DFT results

With rVV10, we obtain for Se substituting for Te (3-fold site) in Sn2Te3 (space group R-3m) (1 in 21) a DOS within ~0.4 eV of EF of 0.571 states/eV per atom. With r2SCAN meta-GGA, we obtain for a sulfur atom occupying a carbon lattice site (next to 4 Si) in GeSi5C2 (space group P3m1) (1/8 substitution) (remark: doubtful: the cell, or its vacuum, may be too small for this result) a DOS within ~0.4 eV of EF of 0.115 states/eV per atom. With HSEsol, we obtain for Ti4CuSi4 (space group C2/m) a DOS within ~0.4 eV of EF of 0.338 states/eV per atom. With SOGGA, we obtain for La2Zn7Ag (space group Amm2) a DOS within ~0.4 eV of EF of 0.631 states/eV per atom. With HSE06 hybrid DFT, we obtain for a neutral W-on-Al antisite in Ti2WAl (space group Fm-3m) (32-atom cell) (remark: doubtful: the average over energy may be far from the value at the Fermi level itself, and can even change the other way) a DOS within ~0.4 eV of EF of 0.649 states/eV per atom. Calculations on ZnWF6 (space group R-3) with LDA+U yield a DOS within ~0.4 eV of EF of 1.010 states/eV per atom. Calculations on a platinum atom occupying a silicon lattice site in FeSi2 (space group P4/mmm) (with 12.5% platinum) with HSEsol (remark: doubtful: the average over energy may be far from the value at the Fermi level itself, and can even change the other way) yield a DOS within ~0.4 eV of EF of 0.192 states/eV per atom. With DFT-LDA, we obtain for Ti4WAl2C3 (space group R3m) a DOS within ~0.4 eV of EF of 0.354 states/eV per atom. With r2SCAN meta-GGA, we obtain for YPt4GaAl2 (space group R-3m) a DOS within ~0.4 eV of EF of 0.233 states/eV per atom. With TM, we obtain for SrY4Se5 (space group R-3m) a DOS within ~0.4 eV of EF of 0.415 states/eV per atom. Calculations on a neutral rhodium-on-platinum antisite in FeRh2Pt (space group P4/mmm) (supercell of 32 atoms) with BEEF-vdW yield a DOS within ~0.4 eV of EF of 0.972 states/eV per atom, a spin polarisation in the vicinity of the Fermi level of 3.25 %, a net spin magnetisation per cell of 32 μB and a maximum site-projected spin moment of 3.110 μB. With DFT (PBEsol), we obtain for a neutral vacancy on the rhodium sublattice in TiRh2Al8 (space group Immm) (supercell of 33 atoms) a DOS within ~0.4 eV of EF of 0.360 states/eV per atom. With HSE06 hybrid DFT, we obtain for a neutral vacancy on the strontium sublattice in SrPd4Si (space group Pmma) (supercell of 24 atoms) a DOS within ~0.4 eV of EF of 0.288 states/eV per atom. With SG4, we obtain for K2PdNiH6 (space group P-3m1) a DOS within ~0.4 eV of EF of 0.102 states/eV per atom. With r2SCAN meta-GGA, we obtain for a neutral ruthenium-on-zinc antisite in RuCu3Zn4 (space group P4/mmm) (supercell of 32 atoms) a DOS within ~0.4 eV of EF of 0.396 states/eV per atom. Calculations on a neutral vacancy on the iron sublattice (site 3 of 6) in VFe14Ir (space group Cmmm) (supercell of 32 atoms) with vdW-DF2 (remark: doubtful) yield a DOS within ~0.4 eV of EF of 0.995 states/eV per atom, a spin polarisation in the vicinity of the Fermi level of 4.19 %, a net spin magnetisation per cell of 58.18 μB and a maximum site-projected spin moment of 2.409 μB.